Computed values

We ran r2SCAN on a hydrogen interstitial defect in BeWN2 [P63mc, no. 186] (remark: may include the filling of a band) and found that its binding energy E_b of one inserted H atom is -2.78 eV.

When interstitial H in NiCu3Al8 [Pm-3m] is calculated with r2SCAN, the binding energy E_b of one inserted H atom is -0.28 eV, the excess volume of the cell with one added H atom over the pristine cell is 1.8 Å3 and the change in the cell's net magnetic moment due to a single hydrogen interstitial is 0.00 Bohr magnetons.

We ran r2SCAN on a hydrogen interstitial defect in ordered Ta0.5Nb0.5C [R-3m, no. 166] and found that its binding energy E_b of one inserted H atom is -1.81 eV, its excess volume of the cell with one added H atom over the pristine cell is 3.6 Å3 and its change in the cell's net magnetic moment due to a single hydrogen interstitial is 0.00 Bohr magnetons.

When a hydrogen interstitial defect in LiMgSb [P63mc, no. 186] is calculated with r²SCAN+rVV10, the binding energy E_b of one inserted H atom is -1.21 eV, the excess volume of the cell with one added H atom over the pristine cell is -4.7 Å3 and the change in the cell's net magnetic moment due to a single hydrogen interstitial is 0.00 Bohr magnetons.

When a hydrogen interstitial defect in ThB2O5 [P3121, no. 152] is calculated with r2SCAN, the binding energy E_b of one inserted H atom is -3.09 eV, the excess volume of the cell with one added H atom over the pristine cell is 3.4 Å3 and the change in the cell's net magnetic moment due to a single hydrogen interstitial is 1 Bohr magnetons.

When a hydrogen interstitial defect in InAl(BO3)2 [R-3, no. 148] is calculated with r2SCAN, the binding energy E_b of one inserted H atom is -2.90 eV, the excess volume of the cell with one added H atom over the pristine cell is 12.3 Å3 and the change in the cell's net magnetic moment due to a single hydrogen interstitial is 1 Bohr magnetons.

We ran r2SCAN on a hydrogen interstitial defect in Ca6MgCu22 [Fm-3m, no. 225] (remark: in a cell of 29 atoms) and found that its binding energy E_b of one inserted H atom is 0.97 eV and its excess volume of the cell with one added H atom over the pristine cell is -5.1 Å3.

When interstitial H in SiB39P40 [P-4] is calculated with r²SCAN+rVV10, the binding energy E_b of one inserted H atom is -2.09 eV, the excess volume of the cell with one added H atom over the pristine cell is 7.5 Å3 and the change in the cell's net magnetic moment due to a single hydrogen interstitial is 0.00 Bohr magnetons.